When a (010)-oriented surface of γ-aluminum hydride (3.7 Å film) is calculated with GGA-PBEsol, the vertical distance between the film's topmost and bottommost nuclei is 2.401 angstrom and the minimum atomic pair distance r_min is 1.596 angstrom.
We ran GGA-PBEsol on a (010)-oriented surface of alpha-HGaO2 (4.5 Å film) and found that its vertical distance between the film's topmost and bottommost nuclei is 5.312 angstrom and its minimum atomic pair distance r_min is 0.990 angstrom.
We ran GGA-PBEsol on a (001)-oriented surface of cubic HAlO2 [Pa-3, #205] (7.1 Å film) and found that its vertical distance between the film's topmost and bottommost nuclei is 6.103 angstrom and its minimum atomic pair distance r_min is 1.024 angstrom.
When a (010)-oriented surface of cotunnite-type calcium hydride (3.6 Å film) is calculated with r²SCAN, the vertical distance between the film's topmost and bottommost nuclei is 2.347 angstrom and the minimum atomic pair distance r_min is 2.225 angstrom.
When a (110)-oriented surface of cubic LiNaSiH6 [F-43m, #216] (5.0 Å film) is calculated with r²SCAN, the vertical distance between the film's topmost and bottommost nuclei is 4.687 angstrom and the minimum atomic pair distance r_min is 1.533 angstrom.
We ran GGA-PBE on a (101)-oriented surface of γ-zirconium monohydride [P42/mmc, #131] (5.4 Å film) and found that its vertical distance between the film's topmost and bottommost nuclei is 4.386 angstrom and its minimum atomic pair distance r_min is 2.012 angstrom.
We ran GGA-PBEsol on the (110) surface of LiAlH4 [P-43m] (14.2 Å film) and found that its vertical distance between the film's topmost and bottommost nuclei is 14.15 angstrom and its minimum atomic pair distance r_min is 1.603 angstrom.
When a (100)-oriented surface of orthorhombic GaInS2 [Pmn21, #31] (7.5 Å film) is calculated with GGA-PBEsol, the vertical distance between the film's topmost and bottommost nuclei is 6.213 angstrom.